Computed values

Calculations on manganese replacing gallium (Mn_Ga) in hexagonal GaN (charge +2, 2 unpaired electrons, no free-carrier scattering, 1e20 defects/cm³) with r2SCAN + T-matrix and Boltzmann transport (remark: this method missed its lab check on dopants that give free carriers; the defect's scattering is probably a little low; leaves out scattering by the defect's spin or reorientation; the change in the bonds probably reaches beyond the atoms calculated) yield a lattice thermal conductivity perpendicular to the c axis at 300 K of 159 W m-1 K-1 and a phonon thermal conductivity parallel to the c-axis at T = 300 K of 152 W m-1 K-1.
With PBEsol (partly with r2SCAN force constants) + T-matrix and Boltzmann transport, we obtain for potassium replacing indium (K_In) in zinc-blende InP (space group No. 216) (charge -2, K relaxed off the site, no free-carrier scattering, 1e20 defects/cm³) (remark: the same calculation in r2SCAN missed its lab check on dopants that give free carriers; the defect's scattering is probably a little low) a κ_lat at 300 K with the defect modeled as a pure force-constant perturbation of 12.8 W m-1 K-1.
With HSE06 (partly with r2SCAN force constants) + T-matrix and Boltzmann transport, we obtain for a phosphorus interstitial defect (Pᵢ) in cubic BAs (charge +1, no free-carrier scattering) (remark: the same calculation in r2SCAN missed its lab check on dopants that give free carriers; rough, as it's largely extrapolated to long waves; from a small supercell, whose images affect the defect strongly) a lattice thermal conductivity κ_L (300 K, 1e21 defects/cm³) of 18.3 W m-1 K-1.
Calculations on arsenic replacing hafnium (As_Hf) in monoclinic HfO₂ (space group No. 14) (charge +1, no free-carrier scattering, 1e20 defects/cm³, axes a < b < c) with HSE06 (partly with r2SCAN force constants) + T-matrix and Boltzmann transport (remark: the same calculation in r2SCAN missed its lab check on dopants that give free carriers; the defect's scattering is probably a little low; the host's anharmonic force constants fit less well than usual) yield a lattice thermal conductivity along the a axis at 300 K of 11.4 W m-1 K-1, a κ_L along b at 300 K of 11.9 W m-1 K-1 and a lattice thermal conductivity κ_L along c* at 300 K of 9.78 W m-1 K-1.
With PBEsol (partly with r2SCAN force constants) + T-matrix and Boltzmann transport, we obtain for arsenic replacing aluminum (As_Al) in wurtzite AlN (space group No. 186) (charge -1, 1 unpaired electron, no free-carrier scattering, averaged over directions) (remark: the same calculation in r2SCAN missed its lab check on dopants that give free carriers; the defect's scattering is probably a little low; leaves out scattering by the defect's spin or reorientation; from a small supercell, whose images affect the defect strongly) a κ_lat(300 K) at a defect concentration of 1×10¹⁷ cm⁻³ of 311 W m-1 K-1, a phonon thermal conductivity at 300 K and a defect density of 1 × 10¹⁸ cm⁻³ of 294 W m-1 K-1, a κ_ph (T = 300 K, n_def = 1 × 10¹⁹ cm⁻³) of 218 W m-1 K-1 and a lattice contribution to the thermal conductivity at 300 K with 1 × 10²⁰ defects per cm³ of 93.7 W m-1 K-1.
With r2SCAN + T-matrix and Boltzmann transport, we obtain for lithium replacing indium (Li_In) in ZnInGaO₄ (space group No. 160) (ordered model, charge -2, no free-carrier scattering, 1e20 defects/cm³) (remark: this method missed its lab check on dopants that give free carriers; the defect's scattering is probably a little low; the real, disordered material conducts heat much less well; rough, as an atom is too loosely held to be harmonic) a phonon thermal conductivity parallel to the c-axis at T = 300 K of 14.8 W m-1 K-1.
With HSE06 (partly with r2SCAN force constants) + T-matrix and Boltzmann transport, we obtain for a cobalt interstitial defect (Coᵢ) in diamond cubic Si (space group No. 227) (charge +1, 2 unpaired electrons, no free-carrier scattering) (remark: the same calculation in r2SCAN missed its lab check on dopants that give free carriers; leaves out scattering by the defect's spin or reorientation) a κ_lat(300 K) at a defect concentration of 1×10¹⁷ cm⁻³ of 174 W m-1 K-1, a phonon thermal conductivity at 300 K and a defect density of 1 × 10¹⁸ cm⁻³ of 171 W m-1 K-1, a κ_ph (T = 300 K, n_def = 1 × 10¹⁹ cm⁻³) of 151 W m-1 K-1, a lattice contribution to the thermal conductivity at 300 K with 1 × 10²⁰ defects per cm³ of 94.6 W m-1 K-1 and a lattice thermal conductivity κ_L (300 K, 1e21 defects/cm³) of 38.5 W m-1 K-1.
With r2SCAN + T-matrix and Boltzmann transport, we obtain for Er on In's site in bixbyite In2O3 (C2-symmetric In site, charge +2, no free-carrier scattering) (remark: this method missed its lab check on dopants that give free carriers; the defect's scattering is probably a little low) a κ_lat(300 K) at a defect concentration of 1×10¹⁷ cm⁻³ of 13.4 W m-1 K-1, a phonon thermal conductivity at 300 K and a defect density of 1 × 10¹⁸ cm⁻³ of 13.4 W m-1 K-1, a κ_ph (T = 300 K, n_def = 1 × 10¹⁹ cm⁻³) of 13.0 W m-1 K-1, a lattice contribution to the thermal conductivity at 300 K with 1 × 10²⁰ defects per cm³ of 10.8 W m-1 K-1 and a lattice thermal conductivity κ_L (300 K, 1e21 defects/cm³) of 6.10 W m-1 K-1.
With HSE06 (partly with r2SCAN force constants) + T-matrix and Boltzmann transport, we obtain for germanium replacing zinc (Ge_Zn) in sphalerite ZnTe (neutral, 1e20 defects/cm³) (remark: the same calculation in r2SCAN missed its lab check; from a small supercell, whose images affect the defect strongly) a κ_L (300 K, boundary MFP 20 nm) of 2.28 W m-1 K-1, a κ_L (300 K, boundary MFP 100 nm) of 3.98 W m-1 K-1 and a κ_L (300 K, boundary MFP 1000 nm) of 5.87 W m-1 K-1.
Calculations on interstitial Na in β-Si3N4 (space group P63/m) (charge +1, no free-carrier scattering, averaged over directions) with HSE06 (partly with r2SCAN force constants) + T-matrix and Boltzmann transport (remark: the same calculation in r2SCAN missed its lab check on dopants that give free carriers; the defect's scattering is probably a little low; this method makes the pure crystal's conductivity far too high; rough, as an atom is too loosely held to be harmonic) yield a κ_lat(300 K) at a defect concentration of 1×10¹⁷ cm⁻³ of 204 W m-1 K-1, a phonon thermal conductivity at 300 K and a defect density of 1 × 10¹⁸ cm⁻³ of 203 W m-1 K-1, a κ_ph (T = 300 K, n_def = 1 × 10¹⁹ cm⁻³) of 195 W m-1 K-1, a lattice contribution to the thermal conductivity at 300 K with 1 × 10²⁰ defects per cm³ of 150 W m-1 K-1 and a lattice thermal conductivity κ_L (300 K, 1e21 defects/cm³) of 68.5 W m-1 K-1.
With HSE06 (partly with r2SCAN force constants) + T-matrix and Boltzmann transport, we obtain for antimony replacing selenium (Sb_Se) in zinc-blende ZnSe (space group No. 216) (charge -1, no free-carrier scattering, 1e20 defects/cm³) (remark: the same calculation in r2SCAN missed its lab check on dopants that give free carriers; the defect's scattering is probably a little low; the change in the bonds probably reaches beyond the atoms calculated) a κ_lat at 300 K with the defect modeled as a pure force-constant perturbation of 15.9 W m-1 K-1.
With HSE06 (partly with r2SCAN force constants) + T-matrix and Boltzmann transport, we obtain for Bi on Al's site in α-Al2O3 (space group R-3c) (charge +2, no free-carrier scattering, 1e20 defects/cm³, averaged over directions) (remark: the same calculation in r2SCAN missed its lab check on dopants that give free carriers; the defect's scattering is probably a little low; may not be converged in the phonon mesh) a κ_L (300 K, boundary MFP 20 nm) of 10.1 W m-1 K-1, a κ_L (300 K, boundary MFP 100 nm) of 14.7 W m-1 K-1 and a κ_L (300 K, boundary MFP 1000 nm) of 19.8 W m-1 K-1.